{"compound": "RbVP2O7", "space_group": "P2_1/c, no. 14", "method": "hybrid DFT (HSE06)", "max abs(m) in V atomic spheres [Bohr magnetons]": 1.54}